Simulation summary

Ir$_7$W (space group Fm$\bar{3}$m) by GFN1-xTB (tight binding) → lowest zone-center optical phonon frequency (negative if imaginary) 61.05 cm⁻¹
6H-CSi (space group P6$_3$mc), (11$\bar{2}$0) plane strained biaxially by +1% by DFT (r2SCAN) → lowest zone-center optical phonon frequency (negative if imaginary) 145.6 cm⁻¹, ⟨ε$_∞$⟩ 6.657, isotropically averaged refractive index n(λ → ∞) 2.580 [measured: unstrained CSi (6H, P63mc): electronic permittivity = 6.52, refractive index = 2.7]
AuF$_6$Nb (space group Fm$\bar{3}$m) by DFT (LDA) → lowest zone-center optical phonon frequency (negative if imaginary) -56.34 cm⁻¹
Cd$_3$SnTe$_4$ (space group I$\bar{4}$2m) by PET-OMAD-S (machine-learned potential) → lowest zone-center optical phonon frequency (negative if imaginary) 23.64 cm⁻¹
AgCuAl2Te4 (space group I-4) by DFT-PBEsol → lowest zone-center optical phonon frequency (negative if imaginary) 43.10 cm⁻¹
AuLaS$_2$ (space group R$\bar{3}$m) by PET-MAD-S 1.6 (machine-learned potential) → lowest zone-center optical phonon frequency (negative if imaginary) 47.97 cm⁻¹
BrCa$_2$LiO$_2$ (space group R$\bar{3}$m) by DFT (r2SCAN) → lowest zone-center optical phonon frequency (negative if imaginary) 72.33 cm⁻¹, ⟨ε$_∞$⟩ 3.150, isotropically averaged refractive index n(λ → ∞) 1.775, birefringence n$_∥$ − n$_⊥$ relative to the optic axis -0.099
LuN$_2$V (space group P6$_3$/mmc), in the unit cell of LuNbN$_2$ by HISS → lowest zone-center optical phonon frequency (negative if imaginary) 62.72 cm⁻¹
zinc-blende InSb (space group F-43m), +3% biaxial strain in the (001) plane by DFT (r2SCAN) → lowest zone-center optical phonon frequency (negative if imaginary) 166.4 cm⁻¹, mean κ$_{lat}$ (T = 300 K) 14.15 W/m·K, lattice thermal conductivity perpendicular to the c axis at 300 K 14.52 W/m·K, phonon thermal conductivity along the c-axis at 300 K 13.41 W/m·K, κ$_l$,avg (300 K, no isotope scattering) 14.22 W/m·K [measured: InSb (F-43m): thermal conductivity = 18 W/(m K) (1e+17 carriers per cm³, 273 K, n-type); unstrained InSb (F-43m): thermal conductivity = 16 W/(m K) (300 K, lattice part); unstrained InSb (zincblende, F-43m): thermal conductivity = 18 W/(m K) (298 K)]
Ga2AlAs3 (space group I-4m2) by DFT-PBEsol → lowest zone-center optical phonon frequency (negative if imaginary) 71.69 cm⁻¹, mean κ$_{lat}$ (T = 300 K) 30.28 W/m·K, lattice thermal conductivity perpendicular to the c axis at 300 K 32.64 W/m·K, κ$_l$,avg (300 K, no isotope scattering) 30.69 W/m·K
Au$_3$Cu$_3$Hf$_3$Ti$_2$Zr (space group Cmm2) by DFT (r2SCAN) → lowest zone-center optical phonon frequency (negative if imaginary) 53.85 cm⁻¹
LaScZn$_2$ (space group P4/mmm) by DFT (r2SCAN) → lowest zone-center optical phonon frequency (negative if imaginary) 88.26 cm⁻¹
ZrTiSi2 (space group Pmc21) by SevenNet-l3i5 (machine-learned potential) → lowest zone-center optical phonon frequency (negative if imaginary) 134.5 cm⁻¹
As$_2$BIn$_3$N$_2$ (space group Cm) by PET-MAD-S 1.6 (machine-learned potential) → lowest zone-center optical phonon frequency (negative if imaginary) 68.41 cm⁻¹
LiCo2GaO4 (space group I-42m) by DFT (r2SCAN) (remark: not the ground state) → lowest zone-center optical phonon frequency (negative if imaginary) 163.8 cm⁻¹
La$_2$NiZn (space group Amm2) by DFT-PBEsol → lowest zone-center optical phonon frequency (negative if imaginary) 49.17 cm⁻¹